NbRuCoAl in P4mm was studied in PBE (remark: without LO-TO splitting), where its highest Γ-point phonon frequency equals 370 1/cm.
IrCu2 in I4/mmm was studied in PBEsol (remark: without LO-TO splitting), where its highest Γ-point phonon frequency equals 244 1/cm.